bare InP(110), Cl atom (bonded to P of the surface) of reacted Cl2 (split into Cl (on In) and Cl (on P)), coverage 0.68 per nm²
functional: r2SCAN ΔSCF on r2SCAN+rVV10 geometries
remark: not checked against measurements; other products may be lower
Cl 2p3/2 core-level shift (CLS) from Cl bonded to Cl in the free Cl2 molecule: -3.60 eV
Cl 2p3/2 initial-state shift vs Cl bound to Cl in gaseous Cl2: -0.85 eV
final-state relaxation contribution to the Cl 2p3/2 chemical shift referenced to Cl bonded to Cl in the free Cl2 molecule: -2.75 eV

IGZO (ZnInGaO4) in R3m, #160, tungsten substitutional on indium, ordered approximant, 1e20 defects/cc, each with charge +3, excl. free-carrier scattering, directional avg.
functional: r2SCAN + T-matrix and Boltzmann transport
remark: this method missed its lab check on dopants that give free carriers; the defect's scattering is probably a little low; the change in the bonds probably reaches beyond the atoms calculated; the real, disordered material conducts heat much less well
lattice thermal conductivity (T = 300 K, boundary mean free path Λb = 20 nm): 4.38 W m⁻¹ K⁻¹
lattice thermal conductivity (T = 300 K, boundary mean free path Λb = 100 nm): 6.75 W m⁻¹ K⁻¹
lattice thermal conductivity (T = 300 K, boundary mean free path Λb = 1000 nm): 10.8 W m⁻¹ K⁻¹

α-quartz silicon(IV) oxide, defect pair of an interstitial hydrogen atom and a boron substitutional on silicon, charge +1, spin 1/2, about C1 symmetry, nucleus: Si with 4 O at 1.59 to 1.71 Å, 1.71 Å from the atom with the most spin
functional: PBEsol on HSE06 geometries
remark: HSE06, which gave the structure, may spread the hole too far
spin density integrated over the atom's Voronoi cell: -0.005 electrons

Al7BN8 in Cm, #8, interstitial magnesium atom, ordered phase of the alloy
functional: DD-RSH-CAM
remark: a lower state may be missing; the guest may have taken a host atom's site; the carriers may be the host's own; a charge may not be stable; this method missed its lab check on levels
ZPL position for hole capture by a center of charge +1: 3.58 eV
relaxation energy for hole capture in charge state +1: 1.51 eV
vertical emission energy for radiative hole capture by the +1 state: 2.07 eV
emission bandwidth at room temperature for hole capture by a center of charge +1: 0.86 eV

amorphous In-Ga-O with In:Ga = 1:2, H atom (neighbours Ga at 1.56 Å (which has 3 O), Ga at 1.91 Å (4 O); nearest O at 2.39 and 2.49 Å; H at 2.23 Å) at an O vacancy holding two H (charge 0; as two H on metals; the missing O was bonded to 4 Ga; nearest metals Ga at 1.6 Å, Ga at 2.1 Å, Ga at 2.3 Å, Ga at 2.3 Å and Ga at 3.2 Å)
functional: HSE06 on r2SCAN geometries
remark: such values missed their lab check, which had only other elements; a learned potential made the glass
C_Q(²H): 0.099 MHz
asymmetry parameter of the nuclear quadrupole interaction: 0.14

amorphous mixed oxide of indium, gallium and zinc in the atomic proportions 4:2:3, Ga atom (bonded to 5 O at 1.87 to 2.00 Å), pristine structure from quench run 1
functional: r2SCAN with semicore states
remark: such values missed their lab check; a learned potential made the glass
⁷¹Ga quadrupolar coupling constant C_Q: 13.9 MHz

amorphous Al2O3 with 7.2 OH groups per square nanometer and the Mo(C6H6) adsorbate left when Mo(C6H6)2 reacts and C6H6 leaves, reaction Mo(C6H6)* + H2 → MoH(C6H6)* + H* (with that H on an atom that held the fragment), 1.11 nm² of surface per supercell
functional: r2SCAN+rVV10
remark: one patch of a glass that a learned potential made; the precursor's own reaction is doubtful; the saddle may be that of another motion; the slab has a lower form
dTS(H–O) of the bond formed in the reaction: 0.99 Å
dTS(Mo–H) of the bond formed in the reaction: 1.75 Å
H-H separation in the transition state, bond broken in the reaction: 1.75 Å
lower bound on the saddle-point imaginary frequency: 46 cm⁻¹

HF2⁻ attack in aqueous solution that breaks the Si–Si bond of SiH(OH)-Si on a (100)-type edge of a ten-atom silicon cage passivated with hydrogen, associative pathway, 3 additional explicit waters, etchant concentration 1 mol/L
functional: r2SCAN-D4/SMD//B3LYP-D4
remark: this method missed its lab check; the vibrations don't confirm a saddle
ΔG(TS2, Si–Si cleavage) vs. separated reactants at 25 °C: 51.1 kJ/mol